Calculated properties

[r2SCAN meta-GGA] low-density amorphous InGaZnO4 (5.53 g/cm³), In atom (neighbours O at 2.08, 2.09, 2.17, 2.18 and 2.23 Å; nearest metal Ga at 2.96 Å; 4.73 Å from the defect) at an O vacancy holding one H (charge 0; as H on metal; the missing O was bonded to 3 In and 1 Ga; nearest metals In at 1.9 Å, Zn at 2.1 Å, In at 2.3 Å, Ga at 3.0 Å and Ga at 3.5 Å) (remark: not checked against measurements; a learned potential made the glass; this method's Ga and In couplings were 30 to 70% too small in two measured radicals; the isotropic part lacks core polarization; this form is never the stable one in HSE06): ¹¹⁵In hyperfine tensor average (Axx + Ayy + Azz)/3 = 136 MHz, ¹¹⁵In hyperfine interaction along the principal axis of weakest coupling = 133 MHz, ¹¹⁵In HFCC (intermediate-magnitude principal component) = 134 MHz, largest-magnitude eigenvalue of the In-115 hyperfine matrix = 140 MHz
[B3LYP-D4/C-PCM] second intermediate in the aqueous cleavage of the Si-F bond of Si(OSiH3)2(OH)-F (a cluster model of fluorinated SiO2) by water, 3 further explicit waters, in pure water, associative path; at this point: adduct: Si(central)–F(leaving) bond length = 1.746 Å
[r2SCAN with HSE06 band edges] ScAl7N8 (Cm), Ni on Sc's site, an ordered alloy, in the growth that favours it most, with chemical potentials relative to the elements of 0 eV for Ni and -3.33 eV for Sc (remark: the host itself is unstable; the chemical potentials are unsure; not checked against measurements): charge-state +2 formation energy (EF at the VB maximum) = -0.01 eV, charge-state +1 formation energy (EF at the VB maximum) = 0.36 eV, charge-state 0 formation energy (EF at the VB maximum) = 1.34 eV, charge-state -1 formation energy (EF at the VB maximum) = 4.23 eV, charge-state -2 formation energy (EF at the VB maximum) = 9.12 eV, energy of defect formation with the Fermi level at the gap centre = 1.34 eV
[r2SCAN meta-GGA] amorphous InGaZnO_x (In/Ga/Zn molar ratio 3/2/1), O atom (bonded to 2 Ga and 2 Zn; 3.66 Å from the defect) at interstitial H (charge +1; as a hydroxyl; nearest metals In at 2.4 Å, In at 2.6 Å, Ga at 2.6 Å, Ga at 2.6 Å and Zn at 2.7 Å) (remark: such values missed their lab check; a learned potential made the glass): ¹⁷O quadrupole coupling C_Q (eQV_zz/h) = -3.07 MHz, ηQ = 0.85
[vdW-DF2] SiH3(NMe2) adsorbed on bare Pd(111), coverage 0.95 per nm², reacted: split into SiC2H7N (on Pd) and 2 × H (on Pd), 2 Si-H bonds opened: min. d(Si–Pd), adsorbate Si to surface Pd = 2.33 Å
[r2SCAN+rVV10] clean RuAl(110), surface Al atom (bonded to 6 Ru and 4 Al, and to C of the adsorbate; level with the adsorbate-free surface's top heavy atom) beside reacted Pt(MeCp)Me3 (split into C8H12Pt (on Al and Ru), CH3 (on Al and Ru) and H (on Ru)), coverage = 1.00/nm2 (remark: other products may be lower): smallest bond length d(Al–Ru) = 2.52 Å, length of the longest aluminum–ruthenium bond = 2.61 Å, shortest Al–Al bond = 2.91 Å, longest Al–Al bond = 2.95 Å, Al(surface)-C(adsorbate) bond distance = 2.24 Å
[r2SCAN+rVV10] one Zn atom on free-standing monolayer 1H-MoS2 with O in place of one S of the upper face, where it lands from above (remark: this method missed its lab check): out-of-plane position relative to the sheet center plane = 3.37 Å
[r2SCAN-D4//ωB97X-D3(BJ)] reactant complex of the gas-phase ligand exchange Al(CH3CH(CH3)O)(CH3)2 + AlH3 → AlH(CH3CH(CH3)O)(CH3) + AlH2(CH3), singlet state (remark: not checked against measurements): enthalpy relative to the separated reactants at 298 K = -198.4 kJ mol⁻¹